{"formula": "Co7Pd2", "sg": "P-62m, #189", "xc": "PET-OMat-S (machine-learned potential)", "lowest optical phonon at the zone centre (negative if imaginary) [cm⁻¹]": 48.20}
{"formula": "MoNb2Si2", "sg": "P4/mbm, #127", "xc": "PET-OMat-S (machine-learned potential)", "lowest optical phonon at the zone centre (negative if imaginary) [cm⁻¹]": 117.1}
{"formula": "HfN2SiTi4", "sg": "P-6m2, #187", "xc": "PET-OMat-S (machine-learned potential)", "lowest optical phonon at the zone centre (negative if imaginary) [cm⁻¹]": 36.09}
{"formula": "AgFO2Se", "sg": "P2_1/m, #11", "xc": "SevenNet-0 (machine-learned potential)", "lowest optical phonon at the zone centre (negative if imaginary) [cm⁻¹]": -31.50}
{"formula": "Al5TiZn2", "sg": "C2/m, #12", "xc": "MACE-MPA-0 (machine-learned potential)", "remark": "doubtful", "lowest optical phonon at the zone centre (negative if imaginary) [cm⁻¹]": 91.01}
{"formula": "hcp Cu", "sg": "P6_3/mmc, #194", "case": "+4.5% equibiaxial strain in (0001), other strain components zero", "xc": "MACE-MPA-0 (machine-learned potential)", "lowest optical phonon at the zone centre (negative if imaginary) [cm⁻¹]": 103.3}
{"formula": "C18H18Br2N2O2", "sg": "P-1", "case": "at 1 GPa", "xc": "r²SCAN+D3(BJ)", "lowest optical phonon at the zone centre (negative if imaginary) [cm⁻¹]": 42.75}
{"formula": "Ba5Sb2OS", "sg": "P4/mmm", "xc": "PBEsol", "lowest optical phonon at the zone centre (negative if imaginary) [cm⁻¹]": -97.90}
{"formula": "NaAgTlAlS4", "sg": "I-4", "xc": "PET-OMat-S (machine-learned potential)", "lowest optical phonon at the zone centre (negative if imaginary) [cm⁻¹]": 43.56}
{"formula": "Zn3Pb5Se4Te4", "sg": "Cm", "xc": "PET-OMat-S (machine-learned potential)", "lowest optical phonon at the zone centre (negative if imaginary) [cm⁻¹]": -29.62}
{"formula": "AlCoRuZr", "sg": "F-43m, #216", "xc": "PBEsol", "lowest optical phonon at the zone centre (negative if imaginary) [cm⁻¹]": 218.4}
{"formula": "SeSn2Te3Zn2", "sg": "Cm, #8", "xc": "PET-MAD-S 1.6 (machine-learned potential)", "lowest optical phonon at the zone centre (negative if imaginary) [cm⁻¹]": -65.26}
{"formula": "RuCo4Ni5", "sg": "P3m1", "xc": "PET-OMat-S (machine-learned potential)", "lowest optical phonon at the zone centre (negative if imaginary) [cm⁻¹]": 43.07}
{"formula": "IrLi2Mg", "sg": "F-43m, #216", "xc": "LDA", "lowest optical phonon at the zone centre (negative if imaginary) [cm⁻¹]": 217.6}
{"formula": "HRbSeZn", "sg": "R-3m, #166", "xc": "PET-OMAD-S (machine-learned potential)", "lowest optical phonon at the zone centre (negative if imaginary) [cm⁻¹]": 48.16}
{"formula": "P4Pt4Zr3", "sg": "I-42m, #121", "xc": "PET-OMat-S (machine-learned potential)", "lowest optical phonon at the zone centre (negative if imaginary) [cm⁻¹]": -49.84}
{"formula": "La2O2Sc", "sg": "I4/mmm, #139", "xc": "MACE-MPA-0 (machine-learned potential)", "remark": "doubtful: it relaxed to a cell whose proportions differ from the given one's by over 8%", "lowest optical phonon at the zone centre (negative if imaginary) [cm⁻¹]": 44.24}
{"formula": "BiMn2Na3O6", "sg": "C2, #5", "xc": "SevenNet-0 (machine-learned potential)", "lowest optical phonon at the zone centre (negative if imaginary) [cm⁻¹]": 67.62}
{"formula": "Au5Cr2Si", "sg": "Pbam, #55", "xc": "PET-OMat-S (machine-learned potential)", "remark": "not the ground state", "lowest optical phonon at the zone centre (negative if imaginary) [cm⁻¹]": 28.56}
{"formula": "In3PtSn2Sr3", "sg": "P-62m, #189", "xc": "PET-OMat-S (machine-learned potential)", "lowest optical phonon at the zone centre (negative if imaginary) [cm⁻¹]": 59.29}
{"formula": "As4Zr3", "sg": "I-43d, #220", "xc": "PET-OMat-S (machine-learned potential)", "lowest optical phonon at the zone centre (negative if imaginary) [cm⁻¹]": 76.36}
{"formula": "Ga2Si2O7", "sg": "C2/m", "xc": "PBEsol", "lowest optical phonon at the zone centre (negative if imaginary) [cm⁻¹]": 44.41, "mean electronic relative permittivity": 3.463, "long-wavelength refractive index (mean over directions)": 1.861}
{"formula": "ScCuV2O7", "sg": "C2", "xc": "PET-OMat-S+D3(BJ) (machine-learned potential)", "lowest optical phonon at the zone centre (negative if imaginary) [cm⁻¹]": 62.90}
{"formula": "AuErZn4", "sg": "F-43m, #216", "xc": "PET-OMat-S (machine-learned potential)", "lowest optical phonon at the zone centre (negative if imaginary) [cm⁻¹]": 27.49}
{"formula": "antifluorite GeMg2", "sg": "Fm-3m, #225", "xc": "PBEsol", "lowest optical phonon at the zone centre (negative if imaginary) [cm⁻¹]": 217.4}
{"formula": "Ag2AlCa3", "sg": "P4/mmm, #123", "xc": "PBEsol", "lowest optical phonon at the zone centre (negative if imaginary) [cm⁻¹]": 64.03}
{"formula": "Ag2ZrCl6", "sg": "R-3", "xc": "rev-vdW-DF2", "lowest optical phonon at the zone centre (negative if imaginary) [cm⁻¹]": 23.73}
{"formula": "AuMn2PdSb2", "sg": "P-4m2, #115", "xc": "MACE-MPA-0 (machine-learned potential)", "lowest optical phonon at the zone centre (negative if imaginary) [cm⁻¹]": 58.54}
{"formula": "Ti3Ru4Ir2Al3", "sg": "P-3m1", "xc": "MACE-MPA-0 (machine-learned potential)", "lowest optical phonon at the zone centre (negative if imaginary) [cm⁻¹]": 98.82}
{"formula": "NbSeTa", "sg": "P4mm, #99", "xc": "HSE06+D3(BJ)", "lowest optical phonon at the zone centre (negative if imaginary) [cm⁻¹]": 42.52}
{"formula": "AuPd7", "sg": "Fm-3m, #225", "xc": "PET-MAD-S 1.6 (machine-learned potential)", "lowest optical phonon at the zone centre (negative if imaginary) [cm⁻¹]": 88.50}
{"formula": "TaNbAs2", "sg": "Imm2", "case": "+1.2% biaxial strain in the (001) plane", "xc": "vdW-DF2", "lowest optical phonon at the zone centre (negative if imaginary) [cm⁻¹]": 113.3}